N vacancy in a stack of orthorhombic Hf0.5Zr0.5O2 between TiN(111) electrodes, electrode site coordinated to 6 Ti, 1.2 Å in from interface 1, density per area 6.3×10¹³ cm⁻² by r2SCAN meta-GGA (remark: one site in one model) => shortest distance across the vacancy, Ti-Ti 2.93 Å